| Compound | Symmetry | Case | Functional | ΔV/V0 [%] |
|---|---|---|---|---|
| ordered In0.25Al0.75P | P-4m2 | under an applied pressure of 0.5 GPa | r²SCAN | -0.578 |
| K3ClBr2 | P-3m1 | under an applied pressure of 1.5 GPa | r²SCAN | -7.148 |
| InCu | P6_3/mmc | under an applied pressure of 5 GPa | r²SCAN | -5.128 |
| KNi2Se2 | I4/mmm | under an applied pressure of 4 GPa | GGA-PBEsol | -7.045 |
| ThCr2Si2-type LaCo2P2 | I4/mmm | under an applied pressure of 6 GPa | r²SCAN | -4.578 |
| Al2CO | R-3m | at 3 GPa | r²SCAN | -1.419 |
| ordered LiCl0.5Br0.5 | P-4m2 | under an applied pressure of 1 GPa | r²SCAN | -3.835 |
| rhombohedral elemental selenium | R-3 | under an applied pressure of 6 GPa | HSE06+D3 | -25.46 |
| MgZn3Se2Te2 | P3m1 | under an applied pressure of 6 GPa | HSE | -9.422 |
| Co2NiAl | P4/mmm | under an applied pressure of 3 GPa | r²SCAN | -1.528 |
| Zr2Pt2GaSb | I-42d | under an applied pressure of 1 GPa | HSE | -0.655 |
| Hf3TiSe5Te3 | P3m1 | under an applied pressure of 4 GPa | r2SCAN+rVV10 | -8.994 |
| aluminum(III) oxide (Al2O3) | P6_3/mmc | under an applied pressure of 8 GPa | r²SCAN | -3.121 |
| ScPtPd2 | P4/mmm | under an applied pressure of 15 GPa | r²SCAN | -6.830 |
| Na3Sr3AsSb2 | P-62m | under an applied pressure of 3 GPa | r²SCAN | -7.439 |
| In3Al3NP5 | P3m1 | at 3 GPa | r²SCAN | -3.231 |
| Sn4PbSe5 | I4/m | under an applied pressure of 4 GPa | GGA-PBEsol | -6.131 |
| Nb2CuCS2 | P3m1 | under an applied pressure of 2.5 GPa | r²SCAN | -1.469 |
| InAl2N3 | I-4m2 | under an applied pressure of 10 GPa | r²SCAN | -4.767 |
| 10H-SiC | P3m1 | at 12 GPa | r²SCAN | -4.691 |
| Sn6STe5 | P-3m1 | under an applied pressure of 2 GPa | r²SCAN | -4.013 |
| L-Mg2NF | - | under an applied pressure of 10 GPa | r²SCAN | -7.737 |
| ordered Mg0.5Zn0.5O | P-3m1 | under an applied pressure of 10 GPa | r²SCAN | -4.879 |
| ytterbium oxide chloride (YbOCl) | R-3m | under an applied pressure of 6 GPa | r2SCAN+D3(BJ) | -8.896 |